Calculated properties

(101) surface of α-cristobalite SiO$_2$ with 4.9 Q³ silanols/nm², band of the Si-O stretch of OH bonded to Si (mixed with the motion of the slab's own bonds; the higher in wavenumber of 2 such; one mode per cell) at the reacting site after the step O-H* + SiH3(NiPr2) → O-SiH3* + HNiPr2, computational cell 1.6 nm² in area | DFT-PBEsol (remark: not checked against measurements; another conformer than in r2SCAN+rVV10; the product may have lower forms; rough, from few k-points) | infrared intensity (per cell, summed over both in-plane directions): 110 km/mol
hydrogen-covered 2×1 silicon (001) surface, band of the scissor of BH2 bonded to two Si (one mode per cell) at the reacting site after the step BH3(g) + H* → BH2* + H2(g) (at a surface Si atom), computational cell 2.4 nm² in area | r2SCAN+rVV10 (remark: not checked against measurements; other bonds also changed, which the equation doesn't show; the product may have lower forms) | infrared intensity (per cell, field normal to the surface): 4.6 km/mol